Formula, Space group, System, Functional, Remark, Result
adlayer of CoCp on Co/Si-terminated CoSi2(110), -, supercell area of 1.21 nm², optB88-vdW//rev-vdW-DF2, not checked against measurements; lies above a mixture of thinner and denser layers in rev-vdW-DF2, "average formation energy per adsorbate at a coverage of 4.1 nm⁻², relative to bulk Co and gas-phase CH4 and H2 5.37 eV"
N migration toward the interior of IrAl at its Al/Ir-terminated (110) facet, -, "θ_N = 2.0 atoms/nm², lowest surface minimum → lowest subsurface minimum ≤ 2.15 Å deep", BEEF-vdW on rescaled rev-vdW-DF2 geometries, not checked against measurements, overall activation energy (no ZPE) 2.24 eV
"Si(100)-(2×1), with one F on each dimer atom", -, "etch step (*Ge)(*Si)SiF2 → the surface without it + SiF2(g) (SiF2 leaving; once the site has reacted with 1 F2; Ge in place of one of the site's Si neighbours), 1.18 nm² cell", r²SCAN+rVV10, this method missed its lab check on barriers; no saddle was found, reaction barrier 3.15 eV; largest cumulative energy rise from any state to a later one on the reaction and desorption pathway 3.15 eV
RuF(CO)2⁺ + CO dissociation channel of isolated RuF(CO)3⁺, -, -, ωB97M-V//ωB97X-D3(BJ), not checked against measurements; a ground state's spin is unsure, ΔE of dissociation at 0 K 1.94 eV
alpha-quartz silicon dioxide, P3221, "V(O)-As(Si) complex, total spin moment of 1 μB in the 0 charge state and 0 μB in the -1 charge state", hybrid DFT (HSE06), such energies were too low in their lab check, "Eem^vert (e⁻ capture, initial q = 0) 0.84 eV; vertical optical ionization energy, electron to the conduction band, initial charge state -1 3.97 eV; photon energy of vertical emission on hole capture at charge -1, if radiative 3.85 eV; optical ionization energy (vertical) for hole detrapping from charge 0 6.98 eV"
the aqueous equilibrium [TiO(C2H4O2)(H2O)4]²⁺ ⇌ [TiO(C2H3O2)(H2O)4]⁺ + H⁺, -, "ligand, in any protonation state: acetate", PBE0-D3(BJ)/SMD//B3LYP-D4 with 12 explicit outer waters, the same calculation in ωB97M-V/SMD missed its lab check; the method's mean absolute error on like measurements is 2.2 log units, pKa (25 °C) -1.4
dissociation of adsorbed CH3C(O)NCH2 into adsorbed CH3C(O)NCH and H on Ru(0001), -, -, harmonic transition-state theory on rev-vdW-DF2, this method missed its lab check on barriers, "lg(k_fwd/s⁻¹) at 200 °C 9.2; lg(k_fwd/s⁻¹) at 300 °C 9.9; lg(k_fwd/s⁻¹) at 400 °C 10.4; lg(k_rev/s⁻¹) at 300 °C, site-normalised, unit coverages 8.5; log10 of the reactive sticking probability at 300 °C 0.0"
"amorphous multicomponent oxide with In, Ga and Zn cations in a mole ratio of 2:1:1", -, "O atom (of a hydroxyl; neighbours Ga at 1.87 Å (which has 4 O), Ga at 1.92 Å (5 O); H at 1.004 Å; 1.0 Å from the defect) at an O vacancy holding two H (charge +2; as one H on metal and a hydroxyl; the missing O was bonded to 2 Ga and 1 Zn; nearest metals Ga at 1.8 Å, Ga at 1.9 Å, Zn at 2.1 Å, Ga at 2.5 Å and Ga at 3.7 Å)", HSE06 ΔSCF on r²SCAN geometries, "a learned potential made the glass; without the cell's charged background, about 0.2 eV higher per unit of positive charge", oxygen 1s core-level binding energy minus its mean value in the film without defects 1.96 eV
clean Ge(001) 2×1, -, "reaction H2O(g) → OH* + H* (dissociative adsorption) at the two atoms of one dimer (bare Ge and bare Ge), 2.56 nm² supercell", r²SCAN+rVV10, -, "TS distance between the O and Ge atoms that become bonded 1.95 angstrom; TS distance between the H and Ge atoms that become bonded 1.76 angstrom; transition-state interatomic distance of the O–H bond broken in the reaction 1.39 angstrom; lower bound on ν‡ (imaginary mode, absolute value) 1239 cm-1"
a-Si3N4 with an areal density of 4.3 per nm² for NH2 and 4.3 per nm² for NH, -, "reaction benzaldehyde → C7H6O* (in which the surface's Si-N bond parts), surface cell area 1.16 nm², p = 10 Pa", transition-state theory on optB88-vdW//r²SCAN+rVV10, "r2SCAN+rVV10 missed its lab check on sticking probabilities; its edge-sharing tetrahedra may be unusually reactive; one patch of a glass that a learned potential made; the product can fall back, so it assumes a further step that takes 1 s; the slab has a lower form", "log10 of the site-normalised net rate (s⁻¹) at 150 °C, parallel reactions not considered -7.2; log10 of the site-normalised net rate (s⁻¹) at 250 °C, parallel reactions not considered -6.2; log10 of the site-normalised net rate (s⁻¹) at 350 °C, parallel reactions not considered -6.3; log10 of the site-normalised net rate (s⁻¹) at 450 °C, parallel reactions not considered -7.5"
Pd5CdP, P4/mmm, structure optimized with r2SCAN, LAK + Boltzmann transport with a constant mean free path, the same calculation in r2SCAN missed its lab check; the mean Hall coefficient's sign depends on the scattering that is assumed, Hall carrier density at 295 K from the absolute value of the average Hall coefficient 2.65 ×10²² cm⁻³; Hall mobility μH at 295 K per nanometer of mean free path 1.47 cm2/V·s
the reaction Rh(acac)(CO)2* → Rh(CH3C(O)CHC(CH2)O)(CO)2* + H* on Rh(111) precovered with 10.2 O per nm², -, "1.57 nm² cell, acac: acetylacetonate", harmonic transition-state theory on optB88-vdW//rev-vdW-DF2, "the same calculation in rev-vdW-DF2 missed its lab check on clean surfaces' barriers; may be too fast, as any rise to the separated fragments isn't counted", "lg(k_fwd/s⁻¹) at 200 °C -3.1; lg(k_fwd/s⁻¹) at 300 °C -0.3; lg(k_fwd/s⁻¹) at 400 °C 1.6; common logarithm of the reaction probability per surface collision from the gas phase at 300 °C, layer blocking not included -6.9"